Simulation summary

Crystal & Space group & System & Theory & Average volume per atom [A^3/atom] \\
\hline
ordered Cd0.75Zn0.25S0.5Te0.5 & R3m, #160 & -0.5% biaxial strain in the (0001) plane & DFT-PBEsol & 28 \\